[r2SCAN+rVV10] Ba2CeCdS5 in Cmc21: nearest-neighbour bond length d(Cd–S) = 2.45 Å, nearest-neighbour bond length d(Ce–S) = 2.65 Å, nearest-neighbour bond length d(Ba–S) = 3.08 Å
[r2SCAN+SOC] C10H16ClN in No. 4: valence-band spin-splitting energy = 0.00 meV, spin-orbit-induced spin splitting in the conduction band = 0.00 meV
[r²SCAN] LaTl2Sn in P4/mmm: absorption cross section per unit volume of a small sphere in water from 400 to 700 nm = 17 μm²/μm³, absorption cross section per unit volume of a small sphere in water from 700 to 1350 nm = 3.4 μm²/μm³
[r²SCAN] CrPd2Au in P4/mmm: net spin moment = 0.0 Bohr magnetons per atom
[r²SCAN] Ca11Au4In9 in No. 65: theoretical VBM–CBM gap = 0.0 eV
[r²SCAN] BaIrGe2 in No. 63: average net Bader charge per Ba atom = 1.26 e, average net Bader charge per Ir atom = -1.07 e, average net Bader charge per Ge atom = -0.10 e
[HSE] C24H18CuN2O8 in P-1: theoretical VBM–CBM gap = 2.3 eV
[r²SCAN] SrEuCdO2Cl2 in Cm: magnetization = 0.54 T, spin polarization of the density of states at the Fermi level = 84 %
[r²SCAN] LaNi2Si in No. 166: magnitude of CQ(Ni) = 16.0 MHz, highest Ni NQR frequency = 8.01 MHz, principal component of the electric field gradient at the silicon site = 3.58 ×10²¹ V/m², asymmetry parameter η of the Si EFG tensor = 0.00
[r²SCAN] NiPtGa in Pnma: imaginary dielectric function ε2 (interband only) at 3 eV = 11, imaginary dielectric function ε2 (interband only) at 5 eV = 7.0
[r²SCAN] Ti3PtZn2 in P4mm: product of resistivity and electron mean free path along the least favourable axis = 141 ×10⁻¹⁶ Ω m²
[r²SCAN] Ba2Mn2S5 in C2/m: bulk modulus = 48 GPa
[r2SCAN+rVV10] RbPu3I8 in No. 166: magnitude of the Pu spin magnetic moment with spin-orbit coupling = 5.26 Bohr magnetons, total spin magnetic moment with spin-orbit coupling = 16.60 μB per formula unit
[r²SCAN] CaAu2Ga2 in No. 129: imaginary dielectric function ε2 (interband only) at 0.5 eV = 110, imaginary dielectric function ε2 (interband only) at 0.75 eV = 64, imaginary dielectric function ε2 (interband only) at 1 eV = 33, imaginary dielectric function ε2 (interband only) at 1.25 eV = 25, imaginary dielectric function ε2 (interband only) at 1.5 eV = 18, imaginary dielectric function ε2 (interband only) at 2 eV = 18
[r²SCAN] Ti6TaIn in No. 166: Drude plasma frequency = 2.40 eV, RMS Fermi velocity = 1.97 ×10⁵ m/s, resistivity–mean free path product (ρλ) = 20.3 ×10⁻¹⁶ Ω m², smallest principal plasma frequency = 2.13 eV, largest principal plasma frequency = 2.85 eV, resistivity × MFP along the best axis = 17.8 ×10⁻¹⁶ Ω m²
[r2SCAN+rVV10] NaCeSe4 in No. 125: effective density of states in the valence band at 300 K = 1.7e+20 cm⁻³, energy separation to the next valence band of the same spin = 0.00 eV, absolute energy difference between the majority- and minority-spin VBMs = 0.45 eV
[r²SCAN] Y3In5 in No. 65: reflectance (λ = 450 nm) = 58 %, reflectance (λ = 550 nm) = 57 %, reflectance (λ = 633 nm) = 58 %, reflectance (λ = 650 nm) = 59 %
[r2SCAN shifted to the HSE06 gap] Na3CrH7 in Cm: long-wavelength refractive index = 1.76, ε∞ = 3.09, real part of the complex refractive index at 589 nm = 1.79, long-wavelength Δn = 0.065, 589 nm birefringence = 0.069, Abbe value = 29
[r²SCAN] PdPtAg2 in No. 194: interband ε2 averaged over 800–2500 nm = 23
[r2SCAN+rVV10] Sr6Bi2AsSe in No. 14: As 4p orbital occupancy per atom = 5.0, centroid of the occupied As 4p PDOS (EF = 0) = -2.29 eV, Se 4p orbital occupancy per atom = 5.4, centroid of the occupied Se 4p PDOS (EF = 0) = -4.10 eV
[r²SCAN] Au8Ga in Immm: imaginary dielectric function ε2 (interband only) at 3 eV = 8.4, imaginary dielectric function ε2 (interband only) at 5 eV = 5.0
[r²SCAN] Ti2RhSn in No. 123: unscreened free-carrier plasma energy ħω_p = 3.76 eV, minimum unscreened plasma energy over polarizations = 2.44 eV, energy of the lowest plasmon mode = 16.49 eV, Q_LSP (−ε′/ε″) at 633 nm = 0.06, total solar absorptance of an opaque surface = 41 %, daylight transmission at 10 nm thickness = 27 %
[r²SCAN] Ba2Ir2Ga in No. 15: avg. Bader vol. (Ba) = 25.8 Å3, avg. Bader vol. (Ir) = 27.4 Å3, avg. Bader vol. (Ga) = 19.1 Å3
[r²SCAN] Ni2Ga in C2/m: absorption cross section per unit volume of a small sphere in water from 400 to 700 nm = 22 μm²/μm³, absorption cross section per unit volume of a small sphere in water from 700 to 1350 nm = 4.2 μm²/μm³